According to r2SCAN+D3(BJ), SnPtS₂SeTe in Cm has a highest phonon frequency at q = 0 for the cell used in the calculation of 302.0 1/cm and a mixing enthalpy with respect to Cm Pt₂S₂SeTe and Cm Sn₂S₂SeTe of -37.88 meV per atom.
According to DFT-PBEsol, Be2Si2P3Bi in C2 has a lowest q = 0 optical phonon frequency ν_opt (minus sign if imaginary) of 108.4 1/cm.